According to DFT-LDA, a neutral indium vacancy (V_In) (site 5 of 5) in ordered InAs0.75Sb0.25 (No. 1) (32-atom cell) has a calculated highest occupied to lowest unoccupied eigenvalue gap of 0.000 eV.
According to mBEEF, Ba3PtAs4 (No. 71) has a calculated highest occupied to lowest unoccupied eigenvalue gap of 0.000 eV.